- half-Heusler NbRuSb in F-43m, (111) surface: r2SCAN+rVV10 (remark: may be polar) surface energy γ 2.24 J/m²